Calculated properties

Within r2SCAN molecular dynamics, the recoil ejection of SiF3 from the surface of H-passivated Si(100)-2×1 (one H on every dimer atom) after an uptake of 5.1 HF/nm² (SiF3 group with 1 Si–Si back-bond and its Si at 1.48 Å below the outermost atom, launched as a whole with 5.412 eV along the outward normal, 1.18 nm² surface cell, T = 0 K, single trajectory) is found to have a magnetization integrated over the atomic spheres of the SiF3 at 298.3 fs of 0.47 μ_B and a magnetization integrated over the atomic spheres of the SiF3 at 430.3 fs of 0.46 μ_B.